1. low-cristobalite SiO<sub>2</sub>(101) (single-silanol coverage: 4.9 nm⁻²), band of the O-H stretch of hydrogen-bonded OH bonded to Si (the higher in wavenumber of 2 such; one mode per cell) at the reacting site before the step O-Mo(NMe2)3* → O-MoH(NMe2)2* + MeN=CH2 (earlier: Mo(NMe2)4 binds at O-H and loses NMe2 as HNMe2), slab model with a cell area of 1.6 nm²: r2SCAN+rVV10 (remark: not checked against measurements) integrated IR absorption intensity per cell, polarised along the surface normal 14 km/mol